Simulation summary

formula; symmetry; theory; volume per atom [A^3/atom]
Lu8Si4O19; P1; DFT (r2SCAN); 13.2